PBEsol+D4 predicts that KBrCl<sub>2</sub> in #194 (using the RbBrCl<sub>2</sub> cell parameters) has a static dielectric constant ε<sub>0</sub> of 6.7. DFT-r2SCAN gives NaLiGeF<sub>6</sub> in #149 a static dielectric constant ε<sub>0</sub> of 4.7. Experiment gives CaF2 (Fm-3m) a static permittivity of 6.7. DFT-r2SCAN gives CaF2 in Fm-3m a static dielectric constant ε<sub>0</sub> of 7.2. PBEsol+D3(BJ)-ATM gives NaTaF<sub>6</sub> in #225 a static dielectric constant ε<sub>0</sub> of 3.9. DFT-PBEsol predicts that CsYTe<sub>2</sub> in #194 has a static dielectric constant ε<sub>0</sub> of 13.0. DFT-r2SCAN predicts that HfSnO4 in C2/c (-0.75% biaxial strain in the (100) plane) has a static dielectric constant ε<sub>0</sub> of 21.0. DFT-r2SCAN gives Ca4N2HI in R-3m a static dielectric constant ε<sub>0</sub> of 15.1. DFT-r2SCAN predicts that BeZn2S3 in P3m1 (at 1 GPa) has a static dielectric constant ε<sub>0</sub> of 8.1. r2SCAN+D3(BJ)-ATM gives Ba<sub>2</sub>TlTaO<sub>6</sub> in #225 a static dielectric constant ε<sub>0</sub> of 39.1. DFT-r2SCAN gives Cs<sub>2</sub>HfCl<sub>4</sub>Br<sub>2</sub> in #12 ((100) biaxial strain, ε<sub>∥</sub> = +3%, ε<sub>⊥</sub> = 0) a static dielectric constant ε<sub>0</sub> of 7.9. Experimentally, unstrained HfO2 (phase not stated) has a static permittivity of 25 (298 K). DFT-r2SCAN predicts that cotunnite HfO<sub>2</sub> in #62 (-2.4% (001) biaxial strain) has a static dielectric constant ε<sub>0</sub> of 22.3. DFT-r2SCAN predicts that Cd<sub>3</sub>Zn<sub>4</sub>S<sub>6</sub>Se in #160 has a static dielectric constant ε<sub>0</sub> of 9.2. DFT-r2SCAN gives InS in #58 (-4.5% (010) biaxial strain) a static dielectric constant ε<sub>0</sub> of 15.8. DFT-PBEsol gives NaCd<sub>2</sub>InSeS<sub>3</sub> in #8 (remark: doubtful) a static dielectric constant ε<sub>0</sub> of 9.0. DFT-PBEsol predicts that Ca<sub>4</sub>BiS<sub>2</sub>Br in #139 (remark: doubtful) has a static dielectric constant ε<sub>0</sub> of 20.0. DFT-r2SCAN gives Li3TaO4 in C2/m (+2% biaxial strain in the (001) plane, other dimensions held) a static dielectric constant ε<sub>0</sub> of 86.3. Measurements on unstrained LiNbO3 (R3c) find a static permittivity of 28 (single crystal, 298 K, component along modulating field). DFT-PBEsol predicts that rhombohedral LiNbO<sub>3</sub> in #161 (under +2.4% shear between [0001] and [1-100]) has a static dielectric constant ε<sub>0</sub> of 38.1. In the lab, unstrained Bi2O3 (P21/c) shows a static permittivity of 18.2 (298 K, at 2 MHz). DFT-PBEsol predicts that epsilon-Bi<sub>2</sub>O<sub>3</sub> (-3% (100) biaxial strain) has a static dielectric constant ε<sub>0</sub> of 23.3. DFT-PBEsol gives Rb2LiScF6 in Fm-3m a static dielectric constant ε<sub>0</sub> of 10.2. DFT-PBEsol predicts that HfSn<sub>3</sub>O<sub>8</sub> in #115 (uniaxial [001] strain of -1%) has a static dielectric constant ε<sub>0</sub> of 10.3. DFT-PBEsol gives Y2Si2O7 in Fd-3m a static dielectric constant ε<sub>0</sub> of 16.4. r2SCAN+D4 predicts that MgInAlS<sub>4</sub> in #82 has a static dielectric constant ε<sub>0</sub> of 7.4. DFT-r2SCAN gives FrAuSe in #63 a static dielectric constant ε<sub>0</sub> of 7.4. DFT-PBEsol gives Cu2InBTe3Se in P1 (remark: doubtful) a static dielectric constant ε<sub>0</sub> of 15.1.